First-principles data

Crystal, System, Functional, Remark, Result
"amorphous mixed oxide of indium, gallium and zinc in the atomic proportions 2:3:1", "Ga atom (bonded to 4 O at 1.85 to 1.95 Å), pristine, quenched model 7", DFT-r2SCAN, such values missed their lab check; a learned potential made the glass, ⁷¹Ga quadrupolar coupling constant C_Q -25.4 MHz; asymmetry η_Q of the quadrupole coupling tensor 0.44
amorphous Ga2O3, "Ga atom (bonded to 6 O; to 5 O without the defect; 2.52 Å from the defect) at interstitial H (charge -1; as a hydroxyl; nearest metals Ga at 2.3 Å, Ga at 2.5 Å, Ga at 2.7 Å, Ga at 2.8 Å and Ga at 3.0 Å)", LAK on r2SCAN geometries, "such values missed their lab check; a learned potential made the glass; metals trap two of the electrons; includes a lasting rearrangement of the glass; the sign means little, as η is near 1", ⁷¹Ga quadrupolar coupling constant C_Q 17.1 MHz
amorphous Ga-Zn oxide (Ga:Zn = 1:1), "Ga atom (bonded to 4 O; 3.67 Å from the defect) at interstitial H (charge -1; as a hydroxyl; nearest metals Ga at 2.5 Å, Ga at 2.6 Å, Zn at 2.6 Å, Zn at 2.9 Å and Zn at 3.4 Å)", DFT-r2SCAN, such values missed their lab check; a learned potential made the glass; metals trap two of the electrons; includes a lasting rearrangement of the glass, ⁷¹Ga quadrupolar coupling constant C_Q 16.2 MHz; asymmetry η_Q of the quadrupole coupling tensor 0.68
"amorphous mixed oxide of indium, gallium and zinc in the atomic proportions 1:1:2", "Ga atom (bonded to 4 O at 1.81 to 1.87 Å), pristine, quenched model 7", HSE06 on r2SCAN geometries, such values missed their lab check; a learned potential made the glass, ⁷¹Ga quadrupolar coupling constant C_Q 19.3 MHz
"amorphous mixed oxide of indium, gallium and zinc in the atomic proportions 1:3:6", "Ga atom (bonded to 4 O at 1.82 to 1.88 Å), pristine, quenched model 7", HSE06 on r2SCAN geometries, such values missed their lab check; a learned potential made the glass, ⁷¹Ga quadrupolar coupling constant C_Q -14.7 MHz
"amorphous mixed oxide of indium, gallium and zinc in the atomic proportions 5:1:3", "Ga atom (bonded to 4 O; 2.71 Å from the defect) at interstitial H (charge -1; as a hydroxyl; nearest metals Zn at 2.6 Å, In at 2.6 Å, Ga at 2.6 Å, Zn at 2.6 Å and Ga at 2.7 Å)", DFT-r2SCAN, "such values missed their lab check; a learned potential made the glass; it may ionize in a larger cell; metals trap two of the electrons, and in HSE06 such forms are almost never as stable as charge +1; includes a lasting rearrangement of the glass", ⁷¹Ga quadrupolar coupling constant C_Q -21.0 MHz; asymmetry η_Q of the quadrupole coupling tensor 0.82
"amorphous mixed oxide of indium, gallium and zinc in the atomic proportions 1:4:1", "Ga atom (bonded to 5 O; 3.30 Å from the defect) at an O vacancy (charge +2; the missing O was bonded to 1 In and 2 Ga; nearest metals Ga at 2.6 Å, In at 2.6 Å, Ga at 2.8 Å, Ga at 3.0 Å and Ga at 3.2 Å)", DFT-r2SCAN, such values missed their lab check; a learned potential made the glass, ⁷¹Ga quadrupolar coupling constant C_Q 3.5 MHz; asymmetry η_Q of the quadrupole coupling tensor 0.40
amorphous oxide of Ga and Zn in the atomic ratio 2:1, "Ga atom (bonded to 4 O; 3.55 Å from the defect) at an O vacancy (charge 0; the missing O was bonded to 2 Ga and 1 Zn; nearest metals Ga at 1.5 Å, Ga at 1.6 Å, Zn at 3.3 Å, Ga at 3.3 Å and Ga at 3.5 Å)", LAK on r2SCAN geometries, such values missed their lab check; a learned potential made the glass, ⁷¹Ga quadrupolar coupling constant C_Q -10.2 MHz
amorphous oxide of Ga and Zn in the atomic ratio 5:1, "Ga atom (bonded to 5 O at 1.85 to 2.21 Å), pristine, quenched model 5", HSE06 on r2SCAN geometries, such values missed their lab check; a learned potential made the glass, ⁷¹Ga quadrupolar coupling constant C_Q -23.0 MHz
amorphous oxide of In and Ga in the atomic ratio 1:5, "Ga atom (bonded to 5 O; 3.98 Å from the defect) at interstitial H (charge +1; as a hydroxyl; nearest metals Ga at 2.4 Å, Ga at 2.5 Å, Ga at 2.9 Å, In at 3.0 Å and Ga at 3.1 Å)", DFT-r2SCAN, such values missed their lab check; a learned potential made the glass; includes a lasting rearrangement of the glass, ⁷¹Ga quadrupolar coupling constant C_Q -16.2 MHz; asymmetry η_Q of the quadrupole coupling tensor 0.39
amorphous oxide of Ga and Zn in the atomic ratio 1:2, "Ga atom (bonded to 4 O at 1.77 to 1.91 Å), pristine, quenched model 5", HSE06 on r2SCAN geometries, such values missed their lab check; a learned potential made the glass, ⁷¹Ga quadrupolar coupling constant C_Q -22.1 MHz
"amorphous mixed oxide of indium, gallium and zinc in the atomic proportions 3:2:1", "Ga atom (bonded to 4 O; 2.73 Å from the defect) at interstitial H (charge +1; as a hydroxyl; nearest metals Ga at 2.4 Å, In at 2.6 Å, Ga at 2.7 Å, Ga at 2.7 Å and In at 3.2 Å)", LAK on r2SCAN geometries, such values missed their lab check; a learned potential made the glass, ⁷¹Ga quadrupolar coupling constant C_Q -27.1 MHz
amorphous oxide of In and Ga in the atomic ratio 1:2, "Ga atom (with a share of the trapped electrons; neighbours O at 1.85, 1.92 and 2.00 Å; nearest metal Ga at 2.46 Å; 3.93 Å from the defect) at interstitial H (charge -1; as a hydroxyl; nearest metals In at 2.5 Å, In at 2.5 Å, Ga at 2.5 Å, Ga at 2.6 Å and In at 2.6 Å)", HSE06 on r2SCAN geometries, "such values missed their lab check; a learned potential made the glass; metals trap two of the electrons, and in HSE06 such forms are almost never as stable as charge +1; the sign means little, as η is near 1", ⁷¹Ga quadrupolar coupling constant C_Q -30.6 MHz; asymmetry η_Q of the quadrupole coupling tensor 0.89
"amorphous mixed oxide of indium, gallium and zinc in the atomic proportions 2:1:2", "Ga atom (bonded to 5 O; 3.70 Å from the defect) at interstitial H (charge -1; as H on metal; nearest metals In at 1.8 Å, Zn at 1.9 Å, Ga at 2.7 Å, Zn at 2.8 Å and In at 3.6 Å)", DFT-r2SCAN, "such values missed their lab check; a learned potential made the glass; usually not the lowest form at this charge; includes a lasting rearrangement of the glass; the sign means little, as η is near 1", ⁷¹Ga quadrupolar coupling constant C_Q 15.7 MHz; asymmetry η_Q of the quadrupole coupling tensor 0.90
"amorphous mixed oxide of indium, gallium and zinc in the atomic proportions 3:1:2", "Ga atom (bonded to 4 O; 4.00 Å from the defect) at interstitial H (charge -1; as H on metal; nearest metals Zn at 1.6 Å, Zn at 1.8 Å, Zn at 3.0 Å, Zn at 3.6 Å and Ga at 3.7 Å)", LAK on r2SCAN geometries, such values missed their lab check; a learned potential made the glass; usually not the lowest form at this charge; includes a lasting rearrangement of the glass, ⁷¹Ga quadrupolar coupling constant C_Q -14.7 MHz
"amorphous mixed oxide of indium, gallium and zinc in the atomic proportions 1:2:1", "Ga atom (bonded to 4 O at 1.81 to 1.87 Å) (the higher in coupling of 2 such), pristine, quenched model 6", DFT-r2SCAN, such values missed their lab check; a learned potential made the glass, ⁷¹Ga quadrupolar coupling constant C_Q 15.7 MHz; asymmetry η_Q of the quadrupole coupling tensor 0.71